Calculated properties

formula & system & theory & remark & result \\
\hline
InGaZnO₄ quenched into the amorphous state at 270 K ps⁻¹ & O atom (of a hydroxyl; neighbours In at 2.10 Å (which has 5 O), Zn at 2.14 Å (4 O), Zn at 2.23 Å (4 O); H at 0.975 Å; 0.97 Å from the defect) at interstitial H (charge +1; as a hydroxyl; nearest metals Zn at 2.3 Å, Zn at 2.6 Å, In at 2.7 Å, Ga at 2.7 Å and Zn at 2.7 Å) & HSE06 on r2SCAN geometries & such values missed their lab check; a learned potential made the glass & ¹⁷O QCC (C_Q) -5.99 MHz; quadrupole asymmetry parameter η 0.45 \\
α-cristobalite SiO₂(101) surface with 4.9 single silanol groups per nm² & Y atom (in C10H10O3Y; bonded to 8 C, and to 2 O of the surface) of the adsorbed product of the step O-Y(C5H5)2* + O3 → O-Y(C5H5)(C5H5O3)* (earlier: YCp3 binds at O-H and loses Cp as CpH), surface coverage 0.61 nm⁻² & PBEsol ΔSCF on r2SCAN+rVV10 geometries & not checked against measurements; the product may have lower forms; less sure for a transition metal in a compound & core-level Y 3d5/2 binding-energy shift (relative to Y bonded to 15 C in gaseous YCp3) -0.21 eV \\